1. HfGeN2O [Cc], -1% biaxial strain in the (001) plane: r²SCAN electron effective mass 0.60 m_e
2. HfTa2Te6 [C2/m], at 1 GPa: r2SCAN+D3(BJ) lattice constant a 14.80 Å, lattice constant b 3.741 Å, lattice constant c 9.388 Å, density 8.865 g/cm³, mean distance to the nearest neighbour 2.787 Å, shortest distance from Hf to its first shell of neighbours 2.822 Å